Computed values

[r²SCAN+rVV10] tetragonal Ba2Th5S7 in I4/mmm, no. 139, spin-restricted: formation energy from the elements = -2.08 eV per atom
[r2SCAN meta-GGA] triclinic Zr24GeO47 in P1, no. 1: formation energy from the elements = -3.61 eV per atom